Calculated properties

a 5-atom Fe cluster on bare RuO2(110), unreacted with the surface by DFT-PBEsol (remark: the same calculation in r2SCAN+rVV10 missed its lab check; rests on an intact structure that is metastable against reacting with the surface; the slab's magnetism may be an artefact) -> energy of the heaped or upright form less the flat-lying form -0.23 eV